First-principles data

[AMSET without the carriers' screening of phonons (r2SCAN's bands fitted to HSE06's, with spin-orbit coupling)] Zn₂OS in I-42d: mobility of holes at 900 K by AMSET = 1 cm²/(V s), peak power factor with holes at 900 K by AMSET = 7.0 μW/(cm K²), Seebeck coefficient with 10¹⁹ holes per cm³ at 900 K by AMSET = 570 μV/K, peak figure of merit with holes at 900 K for an assumed lattice = 0.47, mobility of holes at 900 K by AMSET along the second-best axis = 1 cm²/(V s), rate at which polar phonons scatter holes in the pure crystal at 900 K = 529.8 per ps
[r2SCAN] Ba2Ge3 in Cmcm, (010) surface: work function = 1.91 eV
[derived from AMSET without the carriers' screening of phonons (r2SCAN's bands fitted to HSE06's, with spin-orbit coupling), and from the phonons' Boltzmann equation (r2SCAN+rVV10)] Cu2ZnGeTeS3 in P1, temperature: 300: peak figure of merit with electrons at 900 K for the lattice scaled from 300 K = 0.535
[TASK] MgHg₄Te₅ (magnesium mercury telluride) in I-4m2: computed excess of the least direct gap over the band gap in TASK = 0.00 eV
[phonons alone in r2SCAN, at 300 K] CaIn intermetallic in I4/mmm: mean free path of electrons at 300 K in r2SCAN = 9.3 nm
[r2SCAN+rVV10] PbPo in Fm-3m, (210) surface: surface energy = 0.39 J/m²
[Boltzmann equation in r2SCAN+rVV10] perovskite lanthanum tungsten nitride: share of the lattice thermal conductivity that is tunnelling between modes at 300 K by the Boltzmann equation in r2SCAN = 6.38 %, ratio of the best direction's lattice thermal conductivity to the worst's at 300 K by the Boltzmann equation in r2SCAN = 1.08, lattice thermal conductivity in its worst direction at 300 K by the Boltzmann equation in r2SCAN = 7.17 W/(m K), mean width of the phonons, as a share of their frequency, at 300 K by the Boltzmann equation in r2SCAN = 1.80 %, mean lattice thermal conductivity at 300 K by the Boltzmann equation in r2SCAN = 7.55 W/(m K), mean lattice thermal conductivity in r2SCAN with dispersion forces at 300 K in grains of 20 nm = 4.28 W/(m K)
[linear response in r2SCAN] Nb4SiC3 in P63/mmc: electron-phonon coupling λ = 0.82